Simulation summary

Ni2Fe2Co2Pd (Pm, #6), Pm atomic arrangement with 46% mixed pairs; HSEsol; total magnetic moment per atom 1.74 Bohr magnetons per atom
MgCd2Hg2Se5 (I-4m2), -0.8% biaxial strain in the (001) plane; PBEsol; strain energy 0.505 meV/atom; mean in-plane stress σ_∥ (positive = tensile) -0.330 GPa